First-principles data

[DFT (PBE)] KPbP (space group Imma) (remark: doubtful): electronic density of states near the Fermi level (within about 0.4 eV) = 0.286 states/eV per atom
[DFT (PBE)] HfTiSe2Te2 (space group P3m1): electronic density of states near the Fermi level (within about 0.4 eV) = 0.350 states/eV per atom
[DFT (PBEsol)] CoNi2Si6 (space group P-3m1), neutral Co-on-Si antisite (next to 3 Co, 1 Ni and 6 Si), 36-atom cell: electronic density of states near the Fermi level (within about 0.4 eV) = 0.305 states/eV per atom, near-E_F spin polarization = -10.19 %, total magnetic moment per cell = 1.578 μ_B, max. atomic spin moment m_s = 1.121 μ_B
[PBE+SOC] W7Ta (space group P-4m2): electronic density of states near the Fermi level (within about 0.4 eV) = 0.446 states/eV per atom